First-principles data

## tetragonal GaInZnS$_4$ in I$\bar{4}$
r2SCAN+rVV10 results
V/N: 22.3 A^3/atom

## ScTi3As2 in I4mm
DFT (r2SCAN) results
V/N: 16.9 A^3/atom

## TlBi11In20Se48 in F222
HSEsol results
heat of formation: -0.45 eV atom⁻¹

## CuGeAsS in R3m
the study of doping limits (r2SCAN, against HSE06's band edges) results
upper limit of the Fermi level under n-type doping, measured down from the CBM: -0.48 eV
E$_{pin}$(p-type) − E$_{VBM}$: -0.77 eV

## LaAg4In3(SeO4)8 in C2/m
DFT (r2SCAN) results
mass density: 4.73 g/cm3
energy relative to the most stable decomposition products: 20 meV per atom
cohesive energy per atom: 3.78 eV atom⁻¹

## cubic ordered Sr$_6$Hf$_{0.75}$Zr$_{0.25}$O$_8$ in Pm$\bar{3}$m
DFT (r2SCAN) results
heat of formation: -3.17 eV atom⁻¹

## monoclinic Ba$_3$Si$_2$As$_4$ in C2/c, (2 4 $\bar{1}$) slab
DFT (r2SCAN) results
surface energy per unit area: 0.45 J/m²

## Rb3Sn4 in I-43m
DFT (r2SCAN) results
mass density: 3.43 g/cm3
energy relative to the most stable decomposition products: 243 meV per atom
cohesive energy per atom: 2.27 eV atom⁻¹
N(E$_F$): 0.45 per eV per atom

## post-perovskite magnesium metagermanate in Cmcm, Sc substituting for Mg
r2SCAN, against HSE06's band edges results
donor ionisation energy (E$_C$ − E$_D$): 0.02 eV
deepest defect level measured from the nearest band edge: 0.02 eV

## tetragonal ordered Mg$_{0.5}$Cd$_{0.25}$Zn$_{0.25}$S in I$\bar{4}$2m
the study of doping limits (r2SCAN, against HSE06's band edges) results
upper limit of the Fermi level under n-type doping, measured down from the CBM: -0.16 eV
E$_{pin}$(p-type) − E$_{VBM}$: 0.27 eV

## rhombohedral GeSb$_2$S$_4$ in R3m
hybrid DFT (HSE06) results
computed energy gap: 0.24 eV

## orthorhombic GaNb$_3$C in Cmcm
DFT (r2SCAN) results
mass density: 8.05 g/cm3
energy relative to the most stable decomposition products: -26 meV per atom
cohesive energy per atom: 6.53 eV atom⁻¹
N(E$_F$): 0.46 per eV per atom

## thallium indium disulfide-III in P6$_3$/mmc
DFT (r2SCAN) results
mass density: 6.59 g/cm3
energy relative to the most stable decomposition products: -21 meV per atom
cohesive energy per atom: 3.30 eV atom⁻¹

## monoclinic Al$_4$La$_2$Ba$_6$O$_{15}$ in Cc
DFT (r2SCAN) results
heat of formation: -3.26 eV atom⁻¹

## tetragonal Sc$_5$SiS$_4$ in I4/m, neutral S vacancy
DFT (r2SCAN) results
M$_{tot}$(with vacancy) − M$_{tot}$(pristine): 0.00 Bohr magnetons

## tetragonal GaMnSi in I4mm
DFT (r2SCAN) results
modulus of rigidity (G): 137 GPa
Young's modulus of elasticity: 328 GPa

## tetragonal PbCa$_5$Ge$_2$ in I4/mcm
r2SCAN+rVV10 results
mass density: 4.00 g/cm3
cohesive energy per atom: 3.56 eV atom⁻¹
N(E$_F$): 0.114 per eV per atom

## Sr2Ti6O13 in C2/m
DFT (r2SCAN) results
mass density: 4.33 g/cm3
energy relative to the most stable decomposition products: 8 meV per atom
cohesive energy per atom: 6.62 eV atom⁻¹

## tetragonal iron monoaluminide in P4/mmm
DFT (r2SCAN) results
heat of formation: -0.20 eV atom⁻¹
experiment: FeAl (B2, Pm-3m): formation enthalpy = -50 kJ/mol

## triclinic Te$_3$SeO$_8$ in P$\bar{1}$
G₀W₀@r2SCAN results
one-shot GW band gap: 4.43 eV

## MnCuGa in P63/mmc, (11-20) surface
DFT (r2SCAN) results
surface energy per unit area: 1.51 J/m²

## tetragonal ordered Mg$_{0.5}$Zn$_{0.5}$SiP$_2$ in I$\bar{4}$
a search for surface states (r2SCAN+rVV10) results
remark: may differ on a face or cut of like energy
computed band gap narrowing due to unoccupied surface states: 0.35 eV
computed in-gap extent of occupied surface states above the bulk VBM: 0.00 eV
computed part of the energy gap E$_g$ taken up by surface states: 0.35 eV

## InGe2SbTe5 in P3m1
r2SCAN+rVV10 results
V/N: 29.7 A^3/atom

## orthorhombic Sc$_3$SbTe$_2$ in Immm
r2SCAN+rVV10 results
modulus of rigidity (G): 38 GPa
Young's modulus of elasticity: 96 GPa

## LiAlGeSe4 in I-4
r2SCAN+rVV10 results
minimum energy separation to the next conduction band for states near the CBM: 1.23 eV
electron effective mass in the lightest direction: 0.47 m₀
largest principal value of the conduction-band effective mass tensor: 0.61 m₀
energy separation between the CBM and the opposite-spin conduction band edge: 0.00 eV
energy of the next band above the CBM at the same k-point, relative to the CBM: 1.28 eV
minimum splitting between the top two valence bands near the VBM: 0.00 eV

## triclinic ordered Mg$_{1.875}$Cd$_{0.125}$GaPN$_4$ in P1
r2SCANh results
heat of formation: -0.95 eV atom⁻¹

## Ba2PtGa in R3m
r2SCAN+rVV10 results
mass density: 6.00 g/cm3
energy relative to the most stable decomposition products: 28 meV per atom
cohesive energy per atom: 4.08 eV atom⁻¹
N(E$_F$): 0.80 per eV per atom

## rhombohedral Ca$_4$S$_3$ in R$\bar{3}$m
rev-vdW-DF2 results
interlayer slip barrier per unit area: 5.06 meV Å⁻²
energy barrier for interlayer sliding at the more resistant gap if two exist: 5.06 meV Å⁻²

## orthorhombic Cu$_2$GeSeS$_2$ in Imm2
hybrid DFT (HSE06) results
computed smallest direct gap: 0.72 eV
computed band gap with SOC: 0.72 eV

## orthorhombic InSbSe in Pnma
rev-vdW-DF2 results
V/N: 29.7 A^3/atom

## KCaAsTe3 in P21/c, (011) surface
r2SCAN+rVV10 results
surface energy per unit area: 0.32 J/m²

## rhombohedral AuBiO$_2$ in R$\bar{3}$m
DFT (r2SCAN) results
heat of formation: -0.73 eV atom⁻¹